| compound | space group | theory | remark | result | measured |
|---|---|---|---|---|---|
| GeSi3C3Sn | Cm | PET-OMAD-S (machine-learned potential) | - | isotropic shear modulus μ (Hill approximation) 89.86 GPa; VRH Young's modulus 222.2 GPa; Voigt-Reuss-Hill Poisson ratio ν_VRH 0.236; empirical Vickers hardness estimate 13.57 GPa; polycrystalline longitudinal sound velocity 7.491 km s⁻¹; shear sound speed (polycrystalline) 4.402 km s⁻¹ | - |
| GaNbCGe | P3m1 | MACE-MPA-0 (machine-learned potential) | - | isotropic shear modulus μ (Hill approximation) 16.93 GPa; VRH Young's modulus 46.92 GPa; elastic stiffness c11 92.96 GPa; elastic stiffness c12 68.54 GPa; elastic stiffness c13 45.10 GPa; elastic stiffness c33 113.2 GPa | - |
| Sc₄YN₅ | C2/m | PET-MAD-S 1.6 (machine-learned potential) | - | isotropic shear modulus μ (Hill approximation) 151.3 GPa; VRH Young's modulus 354.2 GPa; Voigt-Reuss-Hill Poisson ratio ν_VRH 0.170; polycrystalline longitudinal sound velocity 9.000 km s⁻¹; shear sound speed (polycrystalline) 5.675 km s⁻¹; Debye temperature (elastic) 812.8 K | - |
| CdZnCl₄ | I4̄ | PET-MAD-S 1.6 (machine-learned potential) | - | isotropic shear modulus μ (Hill approximation) 3.10 GPa; VRH Young's modulus 8.13 GPa; elastic stiffness c11 10.86 GPa; elastic stiffness c12 3.94 GPa; elastic stiffness c13 9.86 GPa; elastic stiffness c33 14.93 GPa | - |
| Ga2Al2N3Sb | Pm | MACE-MPA-0 (machine-learned potential) | - | isotropic shear modulus μ (Hill approximation) 35.71 GPa; VRH Young's modulus 90.98 GPa; Voigt-Reuss-Hill Poisson ratio ν_VRH 0.274; polycrystalline longitudinal sound velocity 4.807 km s⁻¹; shear sound speed (polycrystalline) 2.683 km s⁻¹; Debye temperature (elastic) 361.1 K | - |
| CdMgSSe | Pmm2 | DFT-PBEsol | - | isotropic shear modulus μ (Hill approximation) 16.23 GPa; VRH Young's modulus 44.26 GPa; Voigt-Reuss-Hill Poisson ratio ν_VRH 0.363; polycrystalline longitudinal sound velocity 4.313 km s⁻¹; shear sound speed (polycrystalline) 1.997 km s⁻¹ | - |
| In₂GaAlO₆ | P6̄m2 | DFT-PBEsol | - | isotropic shear modulus μ (Hill approximation) 83.31 GPa; VRH Young's modulus 218.3 GPa; elastic stiffness c11 289.4 GPa; elastic stiffness c12 152.6 GPa; elastic stiffness c13 136.0 GPa | - |
| Co2PtPd5 | P4/mmm | PET-OMat-S (machine-learned potential) | - | isotropic shear modulus μ (Hill approximation) 66.64 GPa; VRH Young's modulus 175.2 GPa; elastic stiffness c11 212.5 GPa; elastic stiffness c12 128.9 GPa; elastic stiffness c13 130.4 GPa; elastic stiffness c33 210.2 GPa | - |
| PbHg₃SeTe₃ | P4/mmm | MACE-MPA-0 (machine-learned potential) | - | isotropic shear modulus μ (Hill approximation) 13.38 GPa; VRH Young's modulus 35.86 GPa; elastic stiffness c11 57.71 GPa; elastic stiffness c12 23.56 GPa; elastic stiffness c13 25.80 GPa; elastic stiffness c33 72.38 GPa | - |
| In2SeS | P-6m2 | PET-OMat-S+D3(BJ) (machine-learned potential) | - | isotropic shear modulus μ (Hill approximation) 16.01 GPa; VRH Young's modulus 40.93 GPa; elastic stiffness c11 70.73 GPa; elastic stiffness c12 27.14 GPa; elastic stiffness c13 13.29 GPa; elastic stiffness c33 41.69 GPa | - |
| Mg₂ZrTiO₆ | P4/mmm | AM05 | - | isotropic shear modulus μ (Hill approximation) 78.15 GPa; VRH Young's modulus 204.3 GPa; elastic stiffness c11 278.3 GPa; elastic stiffness c12 166.1 GPa; elastic stiffness c13 89.75 GPa | - |
| rock-salt SrO | - | DFT (LDA) | - | isotropic shear modulus μ (Hill approximation) 63.68 GPa; VRH Young's modulus 158.6 GPa; elastic stiffness c11 207.5 GPa; elastic stiffness c12 51.75 GPa; elastic stiffness c44 55.66 GPa | shear modulus = 58.69 GPa (rock salt, single crystal, 298 K, Hill average from single-crystal constants, ultrasonic pulse), Young's modulus = 143 GPa (cubic, polycrystal, 293 K, isotropic average from single-crystal data), C11 = 170 GPa (rocksalt), C12 = 42.5 GPa (single crystal, 240 K), C44 = 58 GPa |
| SrAgSeH | P4/nmm | PET-MAD-S 1.6 (machine-learned potential) | - | isotropic shear modulus μ (Hill approximation) 24.79 GPa; VRH Young's modulus 63.32 GPa; elastic stiffness c11 94.58 GPa; elastic stiffness c12 26.33 GPa; elastic stiffness c13 33.24 GPa; elastic stiffness c33 59.03 GPa | - |
| Ga₃PSb₂ | Imm2 | PET-MAD-S 1.6 (machine-learned potential) | - | isotropic shear modulus μ (Hill approximation) 35.96 GPa; VRH Young's modulus 88.99 GPa | - |
| Li₂CaMn₃O₈ | R3̄m | SevenNet-l3i5 (machine-learned potential) | - | isotropic shear modulus μ (Hill approximation) 42.13 GPa; VRH Young's modulus 107.4 GPa; elastic stiffness c11 202.6 GPa; elastic stiffness c12 81.48 GPa; elastic stiffness c13 27.62 GPa; elastic stiffness c33 101.4 GPa | - |
| Ga₂AlNAs₂ | Pm | MACE-MPA-0 (machine-learned potential) | - | isotropic shear modulus μ (Hill approximation) 32.59 GPa; VRH Young's modulus 84.83 GPa; Voigt-Reuss-Hill Poisson ratio ν_VRH 0.301; empirical Vickers hardness estimate 4.921 GPa; polycrystalline longitudinal sound velocity 4.858 km s⁻¹; shear sound speed (polycrystalline) 2.590 km s⁻¹ | - |
| Na2TaNbO6 | R3 | SevenNet-0 (machine-learned potential) | - | isotropic shear modulus μ (Hill approximation) 51.44 GPa; VRH Young's modulus 133.7 GPa; elastic stiffness c11 199.2 GPa; elastic stiffness c12 70.44 GPa; elastic stiffness c13 69.26 GPa; elastic stiffness c33 184.6 GPa | - |
| AgCuRu | P3m1 | PET-OMat-S (machine-learned potential) | - | isotropic shear modulus μ (Hill approximation) 59.91 GPa; VRH Young's modulus 160.0 GPa; elastic stiffness c11 290.3 GPa; elastic stiffness c12 139.2 GPa; elastic stiffness c13 93.73 GPa; elastic stiffness c33 241.9 GPa | - |
| GaAl₆PAs₆ | Cm | PET-MAD-S 1.6 (machine-learned potential) | - | isotropic shear modulus μ (Hill approximation) 40.82 GPa; VRH Young's modulus 102.2 GPa; Voigt-Reuss-Hill Poisson ratio ν_VRH 0.252; empirical Vickers hardness estimate 6.164 GPa; polycrystalline longitudinal sound velocity 5.736 km s⁻¹; shear sound speed (polycrystalline) 3.301 km s⁻¹ | - |
| KBiO2 | R-3m | MACE-MPA-0 (machine-learned potential) | - | isotropic shear modulus μ (Hill approximation) 34.23 GPa; VRH Young's modulus 87.73 GPa; elastic stiffness c11 128.0 GPa; elastic stiffness c12 45.38 GPa; elastic stiffness c13 37.99 GPa; elastic stiffness c33 106.8 GPa | - |
| In₄C₃ | R3̄m | SevenNet-0 (machine-learned potential) | - | isotropic shear modulus μ (Hill approximation) 50.49 GPa; VRH Young's modulus 134.6 GPa; elastic stiffness c11 206.7 GPa; elastic stiffness c12 111.1 GPa; elastic stiffness c13 81.57 GPa; elastic stiffness c33 241.8 GPa | - |
| Pb2TiZrO6 | Amm2 | MACE-MPA-0 (machine-learned potential) | doubtful: it relaxed to a cell whose proportions differ from the given one's by over 8% | isotropic shear modulus μ (Hill approximation) 25.21 GPa; VRH Young's modulus 66.98 GPa; Voigt-Reuss-Hill Poisson ratio ν_VRH 0.328; polycrystalline longitudinal sound velocity 3.689 km s⁻¹; shear sound speed (polycrystalline) 1.865 km s⁻¹; Debye temperature (elastic) 253.1 K | PbZr0.5Ti0.5O3 (alloy): shear modulus = 30 GPa (ceramic, sample possibly porous) |
| Cs₅Cl₄I | P4/mmm | PET-MAD-S 1.6 (machine-learned potential) | - | isotropic shear modulus μ (Hill approximation) 6.36 GPa; VRH Young's modulus 16.07 GPa; elastic stiffness c11 20.72 GPa; elastic stiffness c12 6.48 GPa; elastic stiffness c13 5.02 GPa; elastic stiffness c33 27.68 GPa | - |
| In5AlP2As4 | Cm | PET-OMAD-S+D3(BJ) (machine-learned potential) | - | isotropic shear modulus μ (Hill approximation) 27.46 GPa; VRH Young's modulus 72.09 GPa; Voigt-Reuss-Hill Poisson ratio ν_VRH 0.313; empirical Vickers hardness estimate 4.146 GPa; polycrystalline longitudinal sound velocity 4.393 km s⁻¹; shear sound speed (polycrystalline) 2.293 km s⁻¹ | - |
| MgCdCa₈Se₁₀ | P3m1 | MACE-MPA-0 (machine-learned potential) | - | isotropic shear modulus μ (Hill approximation) 13.34 GPa; VRH Young's modulus 36.06 GPa; elastic stiffness c11 54.98 GPa; elastic stiffness c12 44.06 GPa; elastic stiffness c13 20.40 GPa; elastic stiffness c33 85.25 GPa | - |
| NiClI | R3m | PBE+D3(BJ) | - | isotropic shear modulus μ (Hill approximation) 14.87 GPa; VRH Young's modulus 37.76 GPa; elastic stiffness c11 79.55 GPa; elastic stiffness c12 23.54 GPa; elastic stiffness c13 9.81 GPa; elastic stiffness c33 31.17 GPa | - |
| delta-ZrH₂ | Fm3̄m | MACE-MPA-0 (machine-learned potential) | doubtful: the cell is unstable against strain in DFT | isotropic shear modulus μ (Hill approximation) 40.75 GPa; VRH Young's modulus 112.5 GPa; elastic stiffness c11 179.8 GPa; elastic stiffness c12 145.2 GPa; elastic stiffness c44 71.50 GPa; Voigt-Reuss-Hill Poisson ratio ν_VRH 0.380 | - |
| TiPd₅ | F4̄3m | PET-OMat-S (machine-learned potential) | - | isotropic shear modulus μ (Hill approximation) 55.23 GPa; VRH Young's modulus 148.2 GPa; elastic stiffness c11 218.2 GPa; elastic stiffness c12 124.5 GPa; elastic stiffness c44 61.67 GPa | - |
| cubic CaTiO₃ | Pm3̄m | PET-OMat-S (machine-learned potential) | - | isotropic shear modulus μ (Hill approximation) 101.2 GPa; VRH Young's modulus 254.0 GPa; elastic stiffness c11 325.8 GPa; elastic stiffness c12 96.90 GPa; elastic stiffness c44 93.16 GPa; Voigt-Reuss-Hill Poisson ratio ν_VRH 0.256 | CaTiO3 (perovskite, Pnma): shear modulus = 104 GPa (isotropic aggregate value), Poisson's ratio = 0.25 |
| Mg₁₄AgSb | P6̄m2 | SevenNet-l3i5 (machine-learned potential) | - | isotropic shear modulus μ (Hill approximation) 9.22 GPa; VRH Young's modulus 25.71 GPa; elastic stiffness c11 54.55 GPa; elastic stiffness c12 33.94 GPa; elastic stiffness c13 34.59 GPa; elastic stiffness c33 51.97 GPa | - |
| NaAuC₂N₂ | R3̄ | SevenNet-0 (machine-learned potential) | - | isotropic shear modulus μ (Hill approximation) 8.27 GPa; VRH Young's modulus 22.14 GPa; elastic stiffness c11 24.44 GPa; elastic stiffness c12 11.68 GPa; elastic stiffness c13 22.02 GPa; elastic stiffness c33 90.92 GPa | - |
| In₄CN₃ | Pm3̄m | MACE-MPA-0 (machine-learned potential) | - | isotropic shear modulus μ (Hill approximation) 93.36 GPa; VRH Young's modulus 236.4 GPa; elastic stiffness c11 298.8 GPa; elastic stiffness c12 103.5 GPa; elastic stiffness c44 90.61 GPa; Voigt-Reuss-Hill Poisson ratio ν_VRH 0.266 | - |